Simulation summary

formula	symmetry	system	theory	density of states within about 0.4 eV of the Fermi level [states/eV per atom]
Sc5Pt4Zn	P4/mmm	Au-on-Pt substitution (Au_Pt) (next to 5 Pt, 8 Sc and 1 Zn), substitution level 1/16	AM05	0.669
Sr2CoAuN	P4/mmm	Ag substituting for Au, 1 in 6	BEEF-vdW	0.459